{"compound": "bilayer of boron phosphide on WSSe (S-W-Se from the bottom) with its upper layer shifted 7/12 of the cell's long diagonal from AbA Ac stacking", "system": "sites lettered from the bottom, anions in capitals, strained to a common lattice, AbA Ba is at 1/3", "method": "r2SCAN+rVV10", "remark": "not checked against measurements", "stacking energy relative to AbA Ba [meV per unit cell]": -13.68, "interlayer distance between facing atomic planes [Å]": 3.545, "electrostatic potential offset between vacuum plateaus (top minus bottom) [mV]": 830.7}